DFT results

We ran HSE on the (110) surface of Ti3Te4 [C2/m] (10.7 Å film) and found that its near-Fermi-level density of states (DOS, window half-width ≈ 0.2 eV) is 0.345 states/eV per atom.

We ran v2-sregTM on a thin film exposing the (001) face of Nb2Cu (~9 Å thick, outermost Nb replaced by Cr) and found that its near-Fermi-level density of states (DOS, window half-width ≈ 0.2 eV) is 0.898 states/eV per atom, its spin polarisation of the electronic states near the Fermi level is -24.09 % and its largest local magnetic moment (spin contribution) is 2.369 μB.

We ran GGA-PBEsol on the (100) face of orthorhombic Sr2Cu2Zn [Immm, no. 71] (8.5 Å thick) and found that its near-Fermi-level density of states (DOS, window half-width ≈ 0.2 eV) is 0.673 states/eV per atom.

When InAuCuBi [P3m1] is calculated with rev-vdW-DF2, the near-Fermi-level density of states (DOS, window half-width ≈ 0.2 eV) is 0.337 states/eV per atom and the average Fermi velocity is 10.38 10⁵ m/s.

When a (001) film of TaNb11 (about 15 Å thick) is calculated with rev-vdW-DF2, the near-Fermi-level density of states (DOS, window half-width ≈ 0.2 eV) is 1.107 states/eV per atom.

When the (100) face of tetragonal LaPt3Sb [I4mm, no. 107] (12.5 Å thick) is calculated with r²SCAN, the near-Fermi-level density of states (DOS, window half-width ≈ 0.2 eV) is 0.514 states/eV per atom.

We ran r²SCAN on MgY2Ag [P4/mmm] and found that its near-Fermi-level density of states (DOS, window half-width ≈ 0.2 eV) is 0.916 states/eV per atom and its average Fermi velocity is 3.333 10⁵ m/s.

We ran GGA-PBEsol on the (110) face of monoclinic Co7Ga3 [C2/m, no. 12] (7.6 Å thick) and found that its near-Fermi-level density of states (DOS, window half-width ≈ 0.2 eV) is 1.141 states/eV per atom, its spin polarisation of the electronic states near the Fermi level is -61.85 % and its largest local magnetic moment (spin contribution) is 1.808 μB.

When the (010) face of monoclinic Sc2FeC2 [C2/m, no. 12] (9.2 Å thick) is calculated with HSE, the near-Fermi-level density of states (DOS, window half-width ≈ 0.2 eV) is 0.214 states/eV per atom, the spin polarisation of the electronic states near the Fermi level is 17.54 % and the largest local magnetic moment (spin contribution) is 2.450 μB.

When the (111) face of cubic WO2 [Fm-3m, no. 225] (14.1 Å thick) is calculated with r²SCAN, the near-Fermi-level density of states (DOS, window half-width ≈ 0.2 eV) is 1.340 states/eV per atom.

When tetragonal BaAg2Ge2 [I4/mmm, no. 139] is calculated with r2SCAN+SOC, the near-Fermi-level density of states (DOS, window half-width ≈ 0.2 eV) is 0.353 states/eV per atom.

When a (11-20) film of MgScIr2Ga2 (about 9 Å thick, with In for the outermost Ga) is calculated with GGA-PBEsol (remark: doubtful), the near-Fermi-level density of states (DOS, window half-width ≈ 0.2 eV) is 0.382 states/eV per atom.

When the (101) face of tetragonal Y5PdCu4 [P4/mmm, no. 123] (10.1 Å thick) is calculated with r²SCAN, the near-Fermi-level density of states (DOS, window half-width ≈ 0.2 eV) is 0.656 states/eV per atom.

When the (110) surface of TiNiSb [F-43m] (12.5 Å film) is calculated with r²SCAN, the near-Fermi-level density of states (DOS, window half-width ≈ 0.2 eV) is 0.626 states/eV per atom.

We ran GGA-PBEsol on the (001) surface of TiTa5 [P21/m] (16.0 Å film) and found that its near-Fermi-level density of states (DOS, window half-width ≈ 0.2 eV) is 1.523 states/eV per atom.

We ran r2SCAN+rVV10 on the (010) face of orthorhombic Nb2W2Mo [Fmm2, no. 42] (4.5 Å thick) and found that its near-Fermi-level density of states (DOS, window half-width ≈ 0.2 eV) is 1.063 states/eV per atom.

We ran GGA-PBEsol on the (001) face of tetragonal RhPt [P4/nmm, no. 129] (7.7 Å thick) and found that its near-Fermi-level density of states (DOS, window half-width ≈ 0.2 eV) is 1.233 states/eV per atom.

When a thin film exposing the (11-20) face of HfN (~8 Å thick, outermost Hf replaced by Ti) is calculated with HSE, the near-Fermi-level density of states (DOS, window half-width ≈ 0.2 eV) is 0.265 states/eV per atom.

We ran r²SCAN on tetragonal CoNi2Zn [P4/mmm, no. 123] and found that its near-Fermi-level density of states (DOS, window half-width ≈ 0.2 eV) is 0.658 states/eV per atom, its average Fermi velocity is 3.742 10⁵ m/s, its spin polarisation of the electronic states near the Fermi level is -56.90 % and its largest local magnetic moment (spin contribution) is 2.020 μB.

When the (110) face of cubic YScZnIn [F-43m, no. 216] (7.5 Å thick) is calculated with HSE12s, the near-Fermi-level density of states (DOS, window half-width ≈ 0.2 eV) is 0.760 states/eV per atom.

We ran HSE on the (110) surface of RhCo [P4mm] (5.5 Å film) and found that its near-Fermi-level density of states (DOS, window half-width ≈ 0.2 eV) is 0.405 states/eV per atom, its spin polarisation of the electronic states near the Fermi level is -34.53 % and its largest local magnetic moment (spin contribution) is 2.423 μB.

We ran r²SCAN on the (001) face of orthorhombic Pd8InGa2 [Immm, no. 71] (18.2 Å thick) and found that its near-Fermi-level density of states (DOS, window half-width ≈ 0.2 eV) is 0.365 states/eV per atom.

We ran r²SCAN on the (010) face of orthorhombic V5Ir [Cmmm, no. 65] (18.7 Å thick) and found that its near-Fermi-level density of states (DOS, window half-width ≈ 0.2 eV) is 0.898 states/eV per atom.

We ran r²SCAN on the (001) face of orthorhombic MnAl2Ge [Cmcm, no. 63] (7.9 Å thick) and found that its near-Fermi-level density of states (DOS, window half-width ≈ 0.2 eV) is 0.276 states/eV per atom, its spin polarisation of the electronic states near the Fermi level is 42.08 % and its largest local magnetic moment (spin contribution) is 1.157 μB.

We ran optB88-vdW on a sheet of Sc3CF3 [R-3] (2 layers) and found that its near-Fermi-level density of states (DOS, window half-width ≈ 0.2 eV) is 0.448 states/eV per atom.

We ran r²SCAN on the (100) face of monoclinic Au4Ag3Sn2 [C2/m, no. 12] (4.4 Å thick) (remark: doubtful) and found that its near-Fermi-level density of states (DOS, window half-width ≈ 0.2 eV) is 0.440 states/eV per atom.

When the (001) face of orthorhombic Pd6Au3In2Sb [Immm, no. 71] (19.3 Å thick) is calculated with r²SCAN, the near-Fermi-level density of states (DOS, window half-width ≈ 0.2 eV) is 0.439 states/eV per atom.

We ran GGA-PBEsol on the (11-20) surface of Nb2CP [P63/mmc] (8.2 Å film) and found that its near-Fermi-level density of states (DOS, window half-width ≈ 0.2 eV) is 0.620 states/eV per atom.

When the (11-20) surface of VGaO2 [R-3m] (6.9 Å film) is calculated with HSE, the near-Fermi-level density of states (DOS, window half-width ≈ 0.2 eV) is 0.208 states/eV per atom.

When the (10-10) surface of Hf2NbC3 [P-3m1] (5.6 Å film) is calculated with r²SCAN (remark: doubtful: the average over energy may be far from the value at the Fermi level itself, and can even change the other way), the near-Fermi-level density of states (DOS, window half-width ≈ 0.2 eV) is 0.308 states/eV per atom.

When the (010) face of orthorhombic Pt2B [Fddd, no. 70] (8.6 Å thick) is calculated with r2SCAN+SOC (remark: doubtful), the near-Fermi-level density of states (DOS, window half-width ≈ 0.2 eV) is 0.333 states/eV per atom.

When tetragonal Mo2RuCu [P4mm, no. 99] is calculated with HSE, the near-Fermi-level density of states (DOS, window half-width ≈ 0.2 eV) is 0.703 states/eV per atom and the average Fermi velocity is 3.486 10⁵ m/s.